Simulation summary

hybrid DFT (HSE06) gives Cu substituting for Nb in A15 Nb₃Ir (site fraction 1/24) a near-Fermi-level density of states (DOS, window half-width ≈ 0.4 eV) of 0.485 states/eV per atom. DFT (r2SCAN) predicts that orthorhombic SrGa₂Al (space group Pnma, #62) has a near-Fermi-level density of states (DOS, window half-width ≈ 0.4 eV) of 0.289 states/eV per atom. PET-MAD-S 1.6 (machine-learned potential) gives MgCd2S2Te (space group P3m1) a formation energy from the elements of -0.94 eV/atom. DFT (PBEsol) gives Mg4PtSi2 (space group R-3m) a lowest q = 0 optical phonon frequency ν_opt (minus sign if imaginary) of 100.6 cm^-1. DFT (PBEsol) gives Ca substituting for Cu in trigonal Cu₂Al₃ (space group P-3m1, #164) (site fraction 1/12) a near-Fermi-level density of states (DOS, window half-width ≈ 0.4 eV) of 0.298 states/eV per atom. PET-OMat-S (machine-learned potential) predicts that a neutral Te-site vacancy in cubic PtTe₂ (space group Pa-3, #205) (in the platinum-rich limit, using a cell of 24 atoms) has an energy of formation of 0.47 eV. r²SCAN+D3(BJ) predicts that the (100) surface of ScGeTaO6 (space group P42nm) (7.0 Å film) has an ionization potential of 7.90 eV. DFT (r2SCAN) gives hexagonal PdAu₃Cu₂In₃(10-10) (space group P-62m, #189) (13.2 Å thick layer) (remark: doubtful) a near-Fermi-level density of states (DOS, window half-width ≈ 0.2 eV) of 0.303 states/eV per atom. hybrid DFT (HSE06) gives a neutral Zr-on-In antisite defect (12-fold site) in tetragonal ZrIrIn₅ (space group P4/mmm, #123) (pure-element reservoirs, 28-atom supercell) (remark: doubtful: it includes the strain energy of another functional's geometry) an energy of formation of -0.46 eV. DFT (r2SCAN) predicts that the (110) surface of SnGe2 (space group Imma) (6.0 Å film, hydrogen-capped) has a slab thickness between the outermost non-H nuclei of 5.309 Å and a shortest distance between non-H atoms of 2.432 Å. r²SCAN+rVV10 predicts that Sb substituting for Sn in trigonal SnGeSe₃ (space group P-31m, #162) (site fraction 1/6) has a substitutional energy of 0.29 eV. vdW-DF2 predicts that Ge substituting for Fe in L12 Fe₃Pt (space group Pm-3m, #221) (site fraction 1/24) (remark: doubtful: the cells may differ in a second way, such as a distortion that only some of them made, so their differences needn't come from the stated change) has a near-Fermi-level density of states (DOS, window half-width ≈ 0.4 eV) of 1.176 states/eV per atom, a spin polarization near EF of -36.45 %, a net spin magnetisation per cell of 61.41 Bohr magnetons and a highest spin moment of any atom of 2.589 Bohr magnetons. r²SCAN+rVV10 predicts that Sn substituting for Ti (site 1 of 3) in rhombohedral Hf₄Ti₃CN₆ (space group R3m, #160) (16.7% Sn doping) has a near-Fermi-level density of states (DOS, window half-width ≈ 0.4 eV) of 0.291 states/eV per atom. DFT (r2SCAN) predicts that trigonal BaFeS₂O₈ (space group P-3, #147) has a highest spin moment of any atom of 3.593 Bohr magnetons. DFT (r2SCAN) gives Co substituting for Pd in PdTe2 (space group P-3m1) (1 in 9) a substitutional energy of 0.57 eV. DFT (r2SCAN) predicts that tetragonal MnAlSi (space group I4mm, #107) has a lowest q = 0 optical phonon frequency ν_opt (minus sign if imaginary) of 313.9 cm^-1.